DFT results

According to RPBE//r2SCAN+rVV10, the reaction H(g) + SiH2Cl* → SiH2* + HCl(g) (abstraction by a radical) at a surface C atom on otherwise hydrogen-terminated diamond(110) (H* on an C next to the site, 1.07 nm² cell) (remark: not checked against measurements) has an energy of adsorption before reaction, with negative values for bound states of 0.08 eV, an E(separated products) − E(separated reactants) of -0.38 eV, a reaction energy from separated reactants to adsorbed products, before desorption of -0.33 eV and a desorption energy E_des (gaseous product) of -0.06 eV.
At the HSE06 level, In_S defect in a free-standing 1T-SnS2 monolayer (remark: the same atoms are lower as another defect; not checked against measurements) shows a formation energy in the 0 charge state from solid In and α-S of 2.10 eV.
According to rev-vdW-DF2, the reaction SiH2Cl2* → SiH2Cl* + Cl* on Ni/Si-terminated NiSi(111) precovered with 0.6 iPr-dad per nm² (1.54 nm² cell, iPr-dad: 1,4-diisopropyl-1,4-diazabutadiene) (remark: not checked against measurements) has a ΔrE for separately adsorbed species of -1.41 eV.
According to r2SCAN+rVV10 on rescaled rev-vdW-DF2 geometries, subsurface Cl interstitial at the Si-terminated IrSi(011) surface (with b < a < c, Cl loading of 1.3 atoms/nm², energetically preferred site 2.15 to 4.3 Å deep) (remark: the same calculation in rev-vdW-DF2 missed its lab check on pure metals; a whole plane shifted sideways, so it may depend on the slab's size; metastable, as a structure with a displaced host atom lies lower) has a Cl absorption energy relative to gas-phase HCl − ½ H2 (negative = exothermic) of 4.91 eV and an energy relative to the Cl adatom of 6.39 eV.
At the LAK on r2SCAN geometries level, Fd-3m Si with [Mg_Si] = 1.5×10²¹ cm⁻³ (3.12% of lattice sites) (periodically repeated neutral dopants, lattice constants fixed at the undoped r2SCAN values, no SOC) (remark: not checked against measurements; its carriers are neither clearly free nor bound) shows an energy shift of the bottom of the conduction band on doping, with the cores of the host atoms lined up of 0.159 eV, an unfolded spectral weight of the conduction band minimum of 93 %, a proportion of the CBM wavefunction residing on Mg of 1.1 % and a minority-minus-majority spin splitting of the conduction band minimum (CBM) of 0.008 eV.
At the r2SCAN+rVV10//rev-vdW-DF2 level, CH3C(C)C(CH)CH3(ads) on RuAl(110) with Al/Ru termination (remark: the same calculation in rev-vdW-DF2 missed its lab check; the slab's lower magnetic state isn't used) shows a formation energy ΔEf with respect to gaseous CH4 and H2 of 5.38 eV.
According to r2SCAN+rVV10, the reaction In(CH3)3(g) + NH2* → NH(In(CH3)2)* + CH4(g) (exchange with a surface group; the two bonds swap partners) at a surface Ga atom on otherwise H-covered GaN(0001) (H on three top atoms in four, a neighbouring Ga bears H, 1.05 nm² cell) (remark: not checked against measurements; a higher saddle may lie on the way; the saddle covers only a later part of the step; the saddle covers only part of the step; the surface rearranged as it relaxed) has an activation energy of the reverse reaction starting from an intermediate of 0.76 eV.
At the rev-vdW-DF2 level, SiBrN(CH3)2 adsorbed on Si-terminated HfSi(210) (axes b < c < a) shows a minimum bond length from adsorbed-species nitrogen to surface hafnium of 2.44 angstrom, a minimum bond length from adsorbed-species silicon to surface hafnium of 2.54 angstrom, a nearest-neighbour distance from adsorbate Si to surface Si of 2.72 angstrom, a minimum bond length from adsorbed-species bromine to surface hafnium of 2.85 angstrom, a maximum C–N bond distance in the adsorbate of 1.49 angstrom and an adsorbate N–Si bond length of 1.85 angstrom.